DFT results

rhombohedral MgZn$_3$Ge$_2$O$_8$ in R-3m by hybrid DFT (HSE06) (remark: doubtful: it includes the strain energy of another functional's geometry) → energy of mixing from Mg2GeO4 and Zn2GeO4 in the Fd-3m structure -2.391 meV/atom